Task: estimate the r²SCAN result for ReS5SeTa2 (Cm, No. 8).
Answer: bulk modulus B0 41 GPa

Task: estimate the r²SCAN result for CaIn2Pd (Cmcm, No. 63).
Answer: bulk modulus B0 67 GPa

Task: estimate the r2SCAN+D4 result for Br2Li4O (I4/mmm, No. 139).
Answer: bulk modulus B0 36 GPa

Task: estimate the r²SCAN result for ScTi9N9 (P-1).
Answer: bulk modulus B0 259 GPa

Q: What does r²SCAN give for In2MgNd3 (P-3m1, No. 164)?
A: The bulk modulus B0 is 51 GPa.

Q: What does r²SCAN give for N5ScTi4 (Immm, No. 71)?
A: The bulk modulus B0 is 277 GPa.

Q: What does r²SCAN give for Sr2CoSi2O7 (P-421m)?
A: The bulk modulus B0 is 97 GPa.

Q: What does r2SCAN+rVV10 give for InTe3Y (R3m, No. 160)?
A: The bulk modulus B0 is 30 GPa.